First-principles data

## wurtzite GaN(0001) sandwiched between short-circuited Zr(0001) electrodes, 8 cation planes thick, hcp Zr strained to fit the film, single domain
r2SCAN+rVV10 results
remark: not checked against measurements; an electrode reconstructed; an interface reacted
mid-film out-of-plane polarization as a fraction of the bulk value: 102 %

## wurtzite-phase AlN (0001) layer between two grounded Co-terminated CoAl (001) contacts, idealized single-domain stack with sharp interfaces, film of 8 cation planes, its in-plane lattice imposed on CoAl (CsCl prototype)
r2SCAN+rVV10 results
remark: not checked against measurements
mid-film out-of-plane polarization as a fraction of the bulk value: 99 %

## wurtzite GaN(0001) film sandwiched between two Pt(111) electrodes under short-circuit boundary conditions, 8-cation-layer film, fcc Pt electrodes strained to the film's lattice, monodomain, sharp interfaces
r2SCAN+rVV10 results
remark: not checked against measurements
mid-film out-of-plane polarization as a fraction of the bulk value: 100 %

## Pd/o-HfO₂/Pd stack in short circuit ((001)-oriented Pca2_1 film, (111)-oriented metal), 8 cation layers thick, fcc Pd strained to match the film, abrupt interfaces, single domain, polarization referenced to cubic fluorite
r2SCAN+rVV10 results
remark: not checked against measurements; the electrode is strained by up to 5.3%; an electrode reconstructed
mid-film out-of-plane polarization as a fraction of the bulk value: 111 %

## Mo/o-Hf₀.₅Zr₀.₅O₂/Mo stack in short circuit ((001)-oriented Pca2_1 film, (110)-oriented metal), 8 cation planes thick, ordered alloy, bcc Mo strained to fit the film, abrupt single-domain model, polarization counted from cubic fluorite, with Ta in place of all the outermost cations and 1/2 O added for each outermost cation at its top interface, polarized toward the top interface
r2SCAN+rVV10 results
remark: not checked against measurements
mid-film out-of-plane polarization as a fraction of the bulk value: 96 %

## shorted Hf₀.₅Zr₀.₅O₂-based FeCAP (Pca21 phase, (001) orientation) with CoSi₂(001) electrodes terminated by silicon, cation-ordered alloy, 16 cation planes thick, fluorite-structured CoSi₂ coherently strained to the film, sharp interfaces, no domain walls, polarization with respect to cubic fluorite
r2SCAN+rVV10 results
remark: not checked against measurements; the electrode is strained by up to 5.1%
mid-film out-of-plane polarization as a fraction of the bulk value: 100 %

## a shorted capacitor of tetragonal (P4mm) PbTiO3 (001) between Pt(001) electrodes, 17 cation planes thick, ending in TiO2, fcc Pt strained to fit the film, abrupt single-domain model, with Nb in place of all the outermost cations at its top interface, polarized toward the top interface
r2SCAN+rVV10 results
remark: not checked against measurements
mid-film out-of-plane polarization as a fraction of the bulk value: 98 %

## wurtzite-phase Al₀.₆₇Sc₀.₃₃N (0001) layer between two grounded C-terminated TiC (111) contacts, film thickness 8 cation layers, ordered zigzag chains of the minor cation, B1-TiC constrained to the film's in-plane lattice, one domain
r2SCAN+rVV10 results
remark: not checked against measurements; the electrode is strained by up to 7.1%; an electrode reconstructed; an interface reacted; a band edge is near the Fermi level in r2SCAN+rVV10, so carriers may spill into the film
mid-film out-of-plane polarization as a fraction of the bulk value: 91 %

## a shorted capacitor of polar (Pca21) ZrO2 (001) between B-ended ZrB2(0001) electrodes, 8 cation planes thick, AlB2-type ZrB2 strained to fit the film, abrupt single-domain model, polarization counted from cubic fluorite
r2SCAN+rVV10 results
remark: not checked against measurements
mid-film out-of-plane polarization as a fraction of the bulk value: 112 %

## wurtzite Al₀.₆₇Sc₀.₃₃N(0001) film sandwiched between two Pt(111) electrodes under short-circuit boundary conditions, 8 cation planes thick, ordered alloy with zigzag chains of the rarer cation, fcc Pt strained to fit the film, abrupt single-domain model, with 2/3 N added for each outermost cation at its top interface, polarized toward the top interface
r2SCAN+rVV10 results
remark: not checked against measurements
mid-film out-of-plane polarization as a fraction of the bulk value: 101 %

## Rh(001)/P4mm-KNbO₃(001)/Rh(001) junction in short circuit, 17 cation planes thick, ending in KO, fcc Rh strained to fit the film, abrupt single-domain model
r2SCAN+rVV10 results
remark: not checked against measurements; a band edge is near the Fermi level in r2SCAN+rVV10, so carriers may spill into the film
mid-film out-of-plane polarization as a fraction of the bulk value: 84 %

## metal–ferroelectric–metal stack (P4mm KNbO₃ (001) film, TiC (001) electrodes, short-circuited), 17 cation planes thick, ending in KO, rock-salt TiC strained to fit the film, abrupt single-domain model
r2SCAN+rVV10 results
remark: not checked against measurements; the electrode is strained by up to 8.1%; carriers spilled into the film in r2SCAN+rVV10, so barriers and fields reflect a pinned band edge, not the interface
mid-film out-of-plane polarization as a fraction of the bulk value: 48 %

## wurtzite Al₀.₆₇Sc₀.₃₃N(0001) film sandwiched between two Al(111) electrodes under short-circuit boundary conditions, 6 cation layers, ordered zigzag chains of the minority cation, mismatch taken up by straining the fcc Al, abrupt interfaces, no domain walls
r2SCAN+rVV10 results
remark: not checked against measurements; the film is so thin that its interfaces distort its middle; an electrode reconstructed
mid-film out-of-plane polarization as a fraction of the bulk value: 101 %

## a shorted capacitor of tetragonal (P4mm) PbTiO3 (001) between Ru-ended RuAl(001) electrodes, 17 cation planes thick, ending in PbO, CsCl-type RuAl strained to fit the film, abrupt single-domain model
r2SCAN+rVV10 results
remark: not checked against measurements; the electrode is strained by up to 8.0%
mid-film out-of-plane polarization as a fraction of the bulk value: 104 %

## a shorted capacitor of tetragonal (P4mm) BaTiO3 (001) between RuO2-ended SrRuO3(001) electrodes, 17 cation planes thick, ending in BaO, cubic perovskite SrRuO3 strained to fit the film, abrupt single-domain model, with Ca in place of all the outermost cations at its top interface, polarized away from the top interface
r2SCAN+rVV10 results
remark: not checked against measurements; a band edge is near the Fermi level in r2SCAN+rVV10, so carriers may spill into the film
mid-film out-of-plane polarization as a fraction of the bulk value: 64 %